According to B2GP-PLYP-D3(BJ)//ωB97X-D3(BJ), the gas-phase dissociative electron attachment e⁻ + SiF2ClI → SiF2I + Cl⁻ (remark: not checked against measurements) has a 0 K thermochemical threshold energy of 1.18 eV.